Computed values

Crystal, Symmetry, System, Method, Remark, Result
melilite Sr2CoSi2O7, -, "face: (1 0 1), u: Co 4", r2SCAN+U with 4 eV on Co, -, overpotential of oxygen evolution 0.95 V; free energy of the step from OH to O 2.18 eV; free energy of adsorbed OH 1.17 eV
Ag2HgGeTeSe3, Cm, -, r2SCAN+rVV10, -, bulk modulus 38 GPa
orthorhombic Cd1 Cs1 La1 S3, Cmcm, -, r2SCAN+rVV10, -, volume 30 Å³/atom
rhombohedral Ir1 Si64, R-3m, -, r2SCAN, -, elongation of the equilibrium shape 1.09; flatness of the equilibrium shape 1; share of the equilibrium shape on its main form of face 30 %; mean surface energy of the equilibrium shape 1.396 J/m²; formation energy of a 5 nm particle 0.248 eV per atom; sphericity of the equilibrium shape 0.96
rhombohedral Ca1 Ni3(10-11) surface, R-3m, -, r2SCAN, -, surface energy 1.4 J/m2
cubic Hf1 Li1 Ni4, F-43m, -, r2SCAN+rVV10, -, net magnetic moment 0.0 μB/atom
tetragonal Ca1 Mg1 O6 Ti2, P42/nmc, -, HSE06, -, calculated band gap 3.9 eV
monoclinic Bi1 Gd7 Nb8 O32, C2, -, HSE06, -, calculated band gap 4.7 eV
monoclinic N3 Y2 Zr2, C2/m, S interstitial, r2SCAN, -, binding energy of one added S atom 2.63 eV; volume that one added S atom takes up 8.3 Å³; change of the cell's net moment with one S atom added 0.00 μB
triclinic Cr8 Ga1 O48 Te8 Y7(012) surface, P-1, -, r2SCAN+U, may be polar, surface energy 1.3 J/m2
orthorhombic Fe1 Si2 Ta1, Pbam, N interstitial, r2SCAN, -, binding energy of one added N atom 0.70 eV; volume that one added N atom takes up 4.0 Å³; change of the cell's net moment with one N atom added 0.00 μB
rhombohedral Mg1 Mn1 O6 Ti2(11-20) surface, R3, -, r2SCAN+U+rVV10, a learned potential puts a cut that couldn't be used 0.30 J/m² lower, semilocal electron affinity 3.59 eV; semilocal ionisation energy 6.14 eV
Rb2LiMoCl6, Fm-3m, -, r2SCAN+U+rVV10, -, net magnetic moment 0.0 μB/atom
sulvanite-type copper vanadium telluride(111) surface, -, -, r2SCAN, may be polar, surface energy 0.5 J/m2
hexagonal Bi3 Gd1, P63/mmc, -, r2SCAN+rVV10, -, net magnetic moment 0.0 μB/atom
orthorhombic Al2 S1 Se2, Imm2, -, r2SCAN+rVV10, -, formation energy -1.1 eV/atom
monoclinic Bi1 La3 O2(101) surface, C2/m, -, r2SCAN+rVV10, -, surface energy 0.7 J/m2
orthorhombic As1 Cu1 Ge1 S1, Pmn21, -, r2SCAN, -, formation energy -0.3 eV/atom
Ti3Pd12Cd, P4/mmm, -, BEEF-vdW, -, formation energy -0.5 eV/atom
eta-Ti4Zn2N(110) surface, -, -, r2SCAN, -, surface energy 2.1 J/m2
La3In5, Cmcm, -, r2SCAN+rVV10, -, elongation of the equilibrium shape 1.04; flatness of the equilibrium shape 1.032; share of the equilibrium shape on its main form of face 36 %; mean surface energy of the equilibrium shape 1.05 J/m²; formation energy of a 5 nm particle -0.453 eV per atom; sphericity of the equilibrium shape 0.97
tetragonal Bi1 Ga2 Se4, P4/nnc, -, HSE06, -, calculated band gap 2.8 eV
Ag2MoO4, Fd-3m, (110) surface, r2SCAN+U+rVV10, -, surface energy 0.7 J/m2
Sr(NO3)2, Pa-3, -, HSE06, -, calculated band gap 5.9 eV
monoclinic Na2 Se3 Th1, C2/m, -, r2SCAN+rVV10, -, formation energy -1.8 eV/atom
KTaWO6, R3m, -, r2SCAN, -, volume 13 Å³/atom
Pt3SnC32S16F48, P-1, no spin, r2SCAN+D4, -, volume 15 Å³/atom
trigonal Mo2 O36 Sc18 Se1, P-3, -, r2SCANh, -, net magnetic moment 0.0 μB/atom
orthorhombic Pd2 S3, Pmmn, -, r2SCAN, -, calculated band gap 0.3 eV
trigonal aluminium arsenate, P3121, -, G0W0 from r2SCAN, -, calculated band gap by G0W0 8.01 eV
monoclinic Ag2 K1 Te2(010) surface, P21/m, -, r2SCAN+rVV10, -, surface energy 0.4 J/m2
Ba2Rh12Sb7, P-6, -, r2SCAN, -, net magnetic moment 0.0 μB/atom